r²SCAN with a full core hole gives an O atom (neighbours Ga at 1.87 Å (which has 5 O), Ga at 1.91 Å (4 O), In at 2.19 Å (5 O), In at 2.38 Å (6 O)) in InGaZnO4 (amorphous) (defect-free, quenched sample 3, 1 eV broadening, energy scale calibrated to ZnO's measured peak) (remark: such values missed their lab check; a learned potential made the glass) an O K-edge absorption threshold (taken at a cross-section of 0.25 Mb) of 532.55 eV, a center of mass of the O K-edge XAS spectrum between 528 and 548 eV of 538.87 eV, an oxygen K-edge absorption peak energy (1st of 3 peaks) of 534.4 eV, an energy of the 2nd of 3 maxima in the oxygen K-edge X-ray absorption spectrum of 539.4 eV and an O K-edge absorption peak energy (3rd of 3 peaks) of 541.1 eV.